First-principles data

rVV10 gives a (110) slab of RhAuCu₂ (space group No. 123) (5.8 Å film) (remark: doubtful: it includes the strain energy of another functional's geometry) a surface energy of 1.66 J/m2.
r2SCAN+D3(BJ)-ATM gives a (110) slab of Pt₂Pd (space group No. 139) (3.9 Å film) a surface energy of 2.26 J/m2.
r²SCAN gives a (010) slab of K₂PbSSe (space group No. 11) (8.6 Å film) a surface energy of 0.18 J/m2.
PBEsol predicts that a (110) slab of Cr₈Ru (space group No. 139) (18.1 Å film) has a surface energy of 3.72 J/m2.
BEEF-vdW predicts that a (100) slab of HgSn₃SbAs (space group No. 11) (8.7 Å film) (remark: doubtful: it includes the strain energy of another functional's geometry) has a surface energy of 0.23 J/m2.
HSE06 gives a (112̄0) slab of IrRhCoNi (space group No. 160) (3.9 Å film) (remark: doubtful: it includes the strain energy of another functional's geometry) a surface energy of 2.17 J/m2.
PET-OMat-S+D3(BJ) (machine-learned potential) predicts that the (010) surface of Ga6PAs5 (space group Cm) (6.0 Å film) has a surface energy of 0.84 J/m2.
r²SCAN predicts that a (100) slab of Y₃PSb₂ (space group No. 139) (8.4 Å film) has a surface energy of 1.13 J/m2.
LDA predicts that a (112̄0) slab of NaCd₄As₃ (space group No. 166) (11.1 Å film) (remark: doubtful: it includes the strain energy of another functional's geometry) has a surface energy of 0.59 J/m2.
r²SCAN gives a (110) slab of TiFeCoSn (space group No. 216) (6.3 Å film) (remark: doubtful) a surface energy of 1.68 J/m2.
BLYP gives a (100) slab of RuCo₂Ni₃Al₆ (space group No. 10) (18.1 Å film) (remark: doubtful: it includes the strain energy of another functional's geometry) a surface energy of 1.33 J/m2.
AM05 predicts that the (100) surface of CaPtAl (space group P4/nmm) (6.3 Å film) (remark: doubtful: it includes the strain energy of another functional's geometry) has a surface energy of 1.21 J/m2.
HSE12s predicts that a (110) slab of Mg₃La₄Ge (space group No. 123) (5.6 Å film) (remark: doubtful: it includes the strain energy of another functional's geometry) has a surface energy of 0.84 J/m2.
PBEsol predicts that a (0001) slab of MgNi₃ (space group No. 194) (8.2 Å film) has a surface energy of 1.82 J/m2.
LDA predicts that a (112̄0) slab of ZrTiC₂ (space group No. 166) (8.0 Å film) (remark: doubtful: it includes the strain energy of another functional's geometry) has a surface energy of 3.74 J/m2.
SCAN+rVV10 gives a (001) slab of magnesium orthosilicate (Mg₂SiO₄) (space group No. 70) (13.5 Å film) (remark: doubtful: it includes the strain energy of another functional's geometry) a surface energy of 1.44 J/m2.